orthorhombic Y$_{2}$MgZrTe$_{6}$ (space group Fdd2) (no spin) was studied in r²SCAN+rVV10, where its formation energy equals -1.31 eV per atom. Within r²SCAN, tetragonal magnesium selenide (MgSe) (space group I4/mcm) is found to have a formation energy of -1.36 eV per atom. Experiment gives MgSe (phase not stated) a formation enthalpy of -65.2 kcal/mol (298 K). triclinic Pt$_{3}$P$_{7}$ (space group P1) was studied in r²SCAN+rVV10, where its density equals 8.30 g/cm³, its energy above competing phases equals 18 meV/atom and its cohesive energy equals 5.02 eV/atom. Within HSE06, CsTlGe2Te3 (space group P213) is found to have a calculated band gap of 1.71 eV. Within r²SCAN+rVV10, monoclinic PdIn$_{2}$GeTe$_{5}$ (space group P2$_{1}$/m) is found to have a volume of 30.1 Å³ per atom. Within r²SCAN, orthorhombic Mg$_{2}$Rh$_{2}$O$_{5}$ (space group Cmcm) is found to have a net magnetic moment of 0.00 μB per atom. Within HSE06, trigonal LiBiSe$_{2}$ (space group P3m1) is found to have a calculated least direct gap of 2.03 eV. Within r²SCAN, orthorhombic BaLa$_{5}$Ga$_{3}$ (space group Pnma) (no spin) is found to have a density of 5.95 g/cm³, a cohesive energy of 3.80 eV/atom and a states at Fermi level of 1.095 per eV per atom. Within r²SCAN+U+rVV10, CrTiF8 (space group P21/c) is found to have a formation energy of -3.09 eV per atom. orthorhombic V$_{5}$As$_{2}$Se$_{4}$ (space group Pnnm) was studied in r²SCAN+rVV10, where its volume equals 17.9 Å³ per atom. Within r²SCAN+rVV10, triclinic PtInS$_{4}$ (space group P$\bar{1}$) is found to have a formation energy of -0.39 eV per atom. trigonal Ge$_{2}$TeO$_{6}$ (space group P$\bar{3}$1m) was studied in r²SCAN (remark: without LO-TO splitting), where its highest zone-center phonon frequency equals 698 cm⁻¹. Within r²SCAN, La2WO5 (space group P-1) is found to have a density of 7.27 g/cm³, an energy above competing phases of 126 meV/atom and a cohesive energy of 6.86 eV/atom. Within r²SCAN+rVV10, rhombohedral Rb$_{3}$SbTe$_{4}$ (space group R3c) is found to have a volume of 41.6 Å³ per atom. Within HSE06+D3, triclinic HfWO$_{5}$ (space group P$\bar{1}$) is found to have a formation energy of -2.71 eV per atom. The (110) surface of PaOs3B (space group Pm-3m) was studied in r²SCAN, where its surface energy equals 2.70 J/m². Within r²SCAN, the (10$\bar{1}$0) surface plane of hexagonal NbCr$_{2}$GaC$_{2}$ (space group P6$_{3}$/mmc) is found to have a surface energy of 1.94 J/m². Within r²SCAN+U, monoclinic Ga$_{3}$MoO$_{6}$ (space group Cm) is found to have a net magnetic moment of 0.00 μB per atom. MgBO2F (space group P21/c) was studied in G0W0@r²SCAN, before the exciton, where its calculated band gap by G0W0, before the exciton equals 10.80 eV. Within r²SCAN, the (0 1 0) surface plane of orthorhombic magnesium aluminum oxide (MgAl$_{2}$O$_{4}$) (space group Pmn2$_{1}$) is found to have an ionization potential of 5.56 eV. Within r²SCAN+U, orthorhombic Fe$_{2}$O(O$_{2}$)$_{2}$ (space group Imm2) is found to have a formation energy of -0.73 eV per atom. Within r²SCAN+U, triclinic SrBiCoSbO$_{6}$ (space group P$\bar{1}$) is found to have a largest atomic moment of 2.63 μB, a magnetisation of 0.00 T and a lead of parallel spins over the best other order of -9 meV per magnetic atom. cubic Ti$_{3}$CrN (space group Pm$\bar{3}$m) was studied in r²SCAN, where its density equals 4.94 g/cm³, its energy above competing phases equals 116 meV/atom, its cohesive energy equals 5.22 eV/atom and its states at Fermi level equals 0.79 per eV per atom. Within HSE06, trigonal HgZn$_{2}$In$_{4}$Se$_{9}$ (space group P3m1) (remark: without spin-orbit coupling) is found to have a calculated band gap of 0.00 eV.